| Compound | System | Method | Remark | Result |
|---|---|---|---|---|
| m-HfO2(-111) fluorinated to 18.3 F atoms/nm² | one impact of a neutral 15 eV Ar atom, incident along the normal, aimed at a point 0.1 Å from the highest atom, which is F, on a line that passes 0.08 Å from F 1.8 Å above the top and 0.69 Å from Hf at the top, slab at 0 K | DFT-r2SCAN | not checked against measurements; one trajectory, not a mean | E_final − E_initial (relaxed slab + outgoing species at rest vs. untouched slab + free projectile) 1.35 eV |
| Si(111) with every top Si atom bearing a single F | etch step (*Si)3Si• + CF4(g) → (*Si)3SiF + CF3(g) (the dangling bond taking F from CF4), 1.15 nm² cell | transition-state theory on r²SCAN+rVV10 | this method missed its lab check on barriers; semilocal DFT tends to lower or remove radicals' barriers | log10 of the reaction rate per free site (s⁻¹) from the gas at 1 Torr and 25 °C -13.3; log10 of the reaction rate per free site (s⁻¹) from the gas at 1 Torr and 250 °C -6.1; log10 of the reaction rate per free site (s⁻¹) from the gas at 1 Torr and 600 °C -2.0; log10(k/s⁻¹) from the adsorbed state at 25 °C -5.8; log10(k/s⁻¹) from the adsorbed state at 250 °C 2.2 |
| HfO2 in the polar orthorhombic phase (space group Pca2_1, No. 29) with uncompensated V_O on 1.56% of O sites | (001) film at -2% biaxial strain, Hf32O63 cell, single domain, axis 1 the long one and 3 along the polarization as counted from fluorite | DFT-r2SCAN | not checked against measurements | second-order elastic constant C44 101 GPa; second-order elastic constant C55 107 GPa; second-order elastic constant C66 156 GPa |
| reaction Rh(hfac)* + O* → Rh* + CF3C(O)2CHC(CF3)O* on Rh(111) | hfac: hexafluoroacetylacetonate | harmonic transition-state theory on rev-vdW-DF2 | this method missed its lab check on barriers; the saddle is only one stage's, and another may be higher; DFT didn't follow the whole path | base-10 logarithm of the per-site forward rate constant in s⁻¹ at 200 °C and unit coverages -3.0; base-10 logarithm of the per-site forward rate constant in s⁻¹ at 300 °C and unit coverages -0.3; base-10 logarithm of the per-site forward rate constant in s⁻¹ at 400 °C and unit coverages 1.7; 300 °C reverse rate constant per site at unit coverages, log10(k/s⁻¹) 8.4 |
| a single Pt adatom on Pt(111) | - | transition-state theory on PBEsol with r²SCAN+rVV10's prefactor | the same calculation in r2SCAN+rVV10 missed its lab check on barriers | hopping rate per path in the easiest direction at 25 °C 4.8e+06 s⁻¹; hopping rate per path in the easiest direction at 100 °C 6.6e+07 s⁻¹; hopping rate per path in the easiest direction at 250 °C 1.3e+09 s⁻¹; hopping rate per path in the easiest direction at 400 °C 6.9e+09 s⁻¹ |
| solid Ga2(C6H12NO)2(Me)4 (C6H12NO has SMILES CC([O-])=NC(C)(C)C) | molecular crystal, space group P-1, hypothetical packing copied from the Al analogue | rev-vdW-DF2 | - | mean r(Ga–N) 2.121 Å; mean r(Ga–O) 2.254 Å; mean r(Ga–C) 1.968 Å; minimum intermolecular C–H distance 2.78 Å; nearest H–H distance between neighbouring molecules 2.22 Å; nearest C–C distance between neighbouring molecules 3.60 Å |
| OH-terminated α-cristobalite SiO2(101) bearing 4.9 single Si–OH groups per square nanometer | C atom (in C8H21HfN2O2; bonded to 2 H, N and C; one of 2 alike) of the adsorbed product of the step O-Hf(NEtMe)3* + glycol → O-Hf(NEtMe)2(OCH2CH2OH)* + HNEtMe (earlier: Hf(NEtMe)4 binds at O-H and loses NEtMe as HNEtMe), coverage 0.61 per nm² | HSE06 ΔSCF on r²SCAN+rVV10 geometries | not checked against measurements; the product may have lower forms | ΔBE(C 1s) vs. gas-phase TEMAHf (reference C bonded to 2 H, N and C) -0.01 eV |
| reaction Mo((CH3)3CN)2(N(CH3)2)2(g) + 2 SiCl4(g) + 5 H2(g) → MoSi2(s) + 2 CH3C(CH2)CH3(g) + 2 CH3NCH2(g) + 8 HCl(g) + 2 NH3(g) | - | RPBE//rev-vdW-DF2 | this method missed its lab check, putting depositions too far uphill | E_elec(products) − E_elec(reactants) 5.11 eV; ΔG_rxn (200 °C, each gas at 1 bar) 0.27 eV; ΔG_rxn (300 °C, each gas at 1 bar) -0.71 eV; ΔG_rxn (400 °C, each gas at 1 bar) -1.68 eV |